First-principles data

1. N3 V2 Zr1 [I4/mmm]: PET-OMAD-S (machine-learned potential) (remark: without LO-TO splitting) maximum zone-center phonon frequency (no LO-TO splitting) 659 cm-1
2. Bi1 S1 Sb1 Te2, freestanding sheet: DFT (PBEsol) E_vac − E_VBM 5.18 eV
3. CsCl-type LaZn [Pm-3m]: CHGNet 0.3.0 (machine-learned potential) (remark: without LO-TO splitting) maximum zone-center phonon frequency (no LO-TO splitting) 100 cm-1
4. Ag1 La1 O2 [R-3m], P = 10 GPa: PBE+SOC volume per atom 18.0 Å³ per atom
5. Ga1 Na1 Te2 [I4/mcm]: PET-OMat-S (machine-learned potential) wavenumber of the lowest-lying optical phonon at the Brillouin zone centre (negative if imaginary) 49.65 cm-1
6. CuAlSe2 (copper aluminum selenide) [I-42d], same cell size and shape as CuAlS2: PBE+D3(BJ) calculated minimum vertical band gap 1.503 eV [experiment: unstrained CuAlSe2 (chalcopyrite, I-42d): band gap 2.67 eV]
7. SnSi5C6 [P3m1], -3.6% biaxial strain in the (10-10) plane: DFT (PBEsol) cell parameter along the c axis 15.05 Å, density 4.311 g/cm^3, mean NN distance 1.855 Å, shortest Sn–X distance (X in the first shell) 2.012 Å, longest Sn–neighbour distance in the first coordination sphere 2.117 Å, ε_⊥ (normal to the (10-10) plane) 1.586 %
8. As1 Ca2 Cl1 [P3m1]: DFT (PBEsol) wavenumber of the lowest-lying optical phonon at the Brillouin zone centre (negative if imaginary) 88.88 cm-1, mean clamped-ion dielectric constant 5.176
9. Fe1 Ni1 O6 Si2 [R-3], ε_biax = +2% in the (0001) plane: DFT (PBE) near-Fermi-level density of states (DOS, window half-width ≈ 0.2 eV) 0.493 states/eV per atom, spin polarization P close to the Fermi level -100 %, largest local magnetic moment (spin contribution) 3.724 μ_B, energy difference ΔE with respect to the unstrained lattice 6.972 meV/atom, average of the two in-plane principal stresses (tension taken as positive) 5.262 GPa
10. Nb (columbium): DFT (PBE) a-axis length 3.304 Å, density 8.558 g/cm^3, mean NN distance 2.861 Å [experiment: a = 3.301 Å (bcc, 293 K, hydrogen free), density 8.57 g/cm³ (at STP)]
11. S2 Se2 Ta1 W1 [P3m1]: PBE+D3(BJ) near-Fermi-level density of states (DOS, window half-width ≈ 0.4 eV) 0.344 states/eV per atom
12. In2Cu [P4/mmm], at 20 GPa: DFT (PBEsol) (remark: doubtful) ⟨v_F⟩ 11.55 10⁵ m/s